Calculated properties

Q: What does DD-r2SCAN give for a Lu–Li defect pair (Lu_{Hf}–Liᵢ) in baddeleyite-type HfO₂ (in its lowest form at each charge) (remark: the supercell may bias an open shell's anisotropy; not checked against measurements)?
A: The minimum principal component of the elastic dipole tensor, charge state +1, Fermi level at the valence band maximum (positive for expansion) is 5.1 eV, the middle eigenvalue of the elastic dipole tensor, charge state +1, EF at the valence band maximum (positive for lattice expansion) is 8.1 eV and the maximum principal elastic dipole, charge +1, EF − E_VBM = 0 (positive for expansion) is 17.4 eV.

Q: What does HSE06 give for substitutional Cu on the Y site (Cu_{Y}) in cubic Y₂O₃ (on the Y site with 6 O neighbours at a mean 2.28 Å, net spin 2 μB at charge 0 and 1 μB at charge -1, in a metastable form at charge 0)?
A: The configuration coordinate displacement ΔQ for the 0/-1 transition is 2.68 amu^½ Å and the maximum ionic displacement between the 0 and -1 charge states is 0.16 Å.

Q: What does PBE0-D3(BJ)/SMD//B3LYP-D4 with no outer waters give for the aqueous conversion of [Cr(C2H3O2)2(H2O)4]⁺ (octahedral, quartet, ligand bound by 2 carboxyl O) to [Cr(C2H3O2)2(H2O)3]⁺ (octahedral, quartet, ligand bound by 3 carboxyl O) (balanced by liquid water; ligand, in any protonation state: acetate) (remark: not checked against measurements)?
A: The Gibbs energy change under standard-state conditions at 25 °C is 15.5 kJ mol⁻¹.

Task: estimate the r2SCAN+rVV10 result for one rhenium atom on free-standing monolayer 1H-WS₂ with oxygen in place of one sulfur of the upper face (remark: not checked against measurements; a trap on the path costs more to leave; from below, a trap on the path costs more to leave; assumes that the spin changes freely).
Answer: energy barrier for penetration through the sheet from above, measured from the landing site 2.30 eV and energy barrier for penetration through the sheet from below, measured from the landing site 2.12 eV

Q: What does RPBE//rev-vdW-DF2 give for the reaction Ir(C2H4)2(acac)* → Ir(C2H4)(acac)* + C2H4* on Ir(211) precovered with 7.7 CO per nm² (1.82 nm² cell, acac: acetylacetonate) (remark: DFT didn't follow the whole path; the reactant is unbound in this method, so this means little)?
A: The activation energy (Ea) relative to the adsorbed reactant state is 1.64 eV.

Q: What does RPBE on r2SCAN geometries give for solute Ni atoms in TiSi₂ in Cmcm (rich limits set by the pure elements or spontaneous vacancies, ignoring other compounds) (remark: not checked against measurements)?
A: The activation energy for interstitial diffusion at equilibrium under Ti-rich conditions, referenced to the most stable site is 4.35 eV and the activation energy for interstitial diffusion at equilibrium under Si-rich conditions, referenced to the most stable site is 3.66 eV.

Task: estimate the B3LYP-D4/C-PCM with no outer waters result for the aqueous species Ni(NH₃)₅(H₂O)³⁺ (octahedral, doublet).
Answer: distance from the most positive H to its bonded O atom 0.972 Å, vibrational ZPE 585.1 kJ mol⁻¹ and number of atoms coordinated to Ni 6

Q: What does TASK on r2SCAN geometries give for GaAlAs2 (P-4m2) with Zn on 3.12% of the Ga sites (3.4×10²⁰ cm⁻³) (ordered alloy, periodic array of neutral dopants, at the undoped r2SCAN lattice, no spin-orbit coupling) (remark: not checked against measurements)?
A: The number of mobile holes per impurity atom is 1.

Q: What does HSE06 give for a B–Fe defect pair (B_{Ga}–Fe_{Ga}) in hexagonal GaN (charge +1, spin 3, about C1 symmetry, nucleus: Ga with 4 N at 1.94 to 1.96 Å, 3.18 Å from the atom with the most spin) (remark: a state with opposed spins is lower; not HSE06's ground state; the isotropic part lacks core polarization)?
A: The isotropic hf interaction constant a of ⁶⁹Ga is 5.16 MHz and the b(⁶⁹Ga) (axial hf term, A∥ = a + 2b) is 0.93 MHz.

Task: estimate the CCSD(T)//ωB97X-D3(BJ) result for HfI₄ + SiH₂Cl₂ → Hf(SiHCl₂)I₃ + HI (silylation, gas phase) (remark: not checked against measurements; the saddle lies below the separated products; its basis overbinds saddles with such heavy atoms, so the barrier is probably too low).
Answer: H(TS) − H(separated reactants) at 298 K on the singlet (S = 0) surface 175.9 kJ mol⁻¹

Q: What does r2SCAN+rVV10 give for a free-standing α-PbO₂-type (Pbcn) GeO₂(100) slab with 2 cation layers (indexed on a 4.3 × 5.3 × 4.8 Å cell, bare) (remark: not checked against measurements; the film left that phase as it relaxed, and what it became depends on the search; the k-mesh can miss a band edge)?
A: The ionization energy averaged over both surfaces is 8.48 eV, the electron affinity averaged over both surfaces is 5.74 eV and the calculated bandgap energy (counting any surface states) is 2.74 eV.

Q: What does r2SCAN+rVV10 give for the band of the bend of CH bonded to two C and Ru (mixed with the C-C stretch of CH bonded to two C and Ru; the 3rd highest in wavenumber of 4 such; 2 modes per cell) at the reacting site after the step N-H* + RuCp2 → N-Ru(C5H5)* + CpH on (0001) surface of β-Si₃N₄ bearing 6.0 NH₂ and 6.0 NH per square nanometer (1.5 nm² cell) (remark: not checked against measurements; the product may have lower forms)?
A: The infrared intensity per cell for polarization perpendicular to the surface is 9.4 km/mol.

Q: What does ωB97M-V//r2SCAN+rVV10 give for the reaction O-H* + Ti(OiPr)4 → O-Ti(OiPr)3* + iPrOH (first ligand exchange) on hydroxylated monoclinic ZrO₂(1̄11) with 2.3 terminal OH, 2.3 bridging OH and 2.3 H₂O per nm² (1.33 nm² cell) (remark: r2SCAN+rVV10 missed its lab check on barriers; the path ends above the lowest product, and the step's own rise may be far lower)?
A: The maximum uphill energy along the full pathway through desorption, from any state to any later one is 1.72 eV.

Task: estimate the rev-vdW-DF2//r2SCAN+rVV10 result for the reaction GaCH3(g) + NH2* → NH(GaH(CH3))* (insertion in a surface bond) at a surface In atom on InN(0001) with H background coverage around the reaction site (H on three top atoms in four, a neighbouring In bears H, 1.30 nm² cell) (remark: not checked against measurements; the path was followed in a higher electronic state; the surface rearranged as it relaxed).
Answer: apparent barrier referenced to separated reactants -0.72 eV and reverse activation barrier Ea(rev) 0.61 eV

Task: estimate the LAK on r2SCAN geometries result for a Ga atom (bonded to 5 O; 3.61 Å from the defect) at an O vacancy (charge +2; the missing O was bonded to 1 Ga and 2 Zn; nearest metals Zn at 2.3 Å, Zn at 2.6 Å, Ga at 2.9 Å, Zn at 3.1 Å and Zn at 3.1 Å) in amorphous Ga-Zn-O with Ga:Zn = 1:2 (remark: such values missed their lab check; a learned potential made the glass).
Answer: C_Q(⁷¹Ga) 18.2 MHz

Task: estimate the HSE06 result for a C–C defect pair (C_{B}–C_{N}) in h-BN in P6₃/mmc (at the measured lattice, charge +1, spin 1/2, about C2v symmetry, nucleus: N with 1 C at 1.36 Å and 2 B at 1.48 to 1.51 Å, 2.41 Å from the atom with the most spin, mean of 2 alike).
Answer: a_iso(¹⁴N) 2.95 MHz, dipolar hyperfine coupling T of ¹⁴N (A∥ = A_iso + 2T) 3.93 MHz, ¹⁴N quadrupole coupling constant e²qQ/h 1.76 MHz, electric field gradient asymmetry parameter 0.35, spin-up minus spin-down electron count in the atom's Voronoi cell 0.072 electrons and Ns↑ − Ns↓ in the atom's PAW sphere 0.002 electrons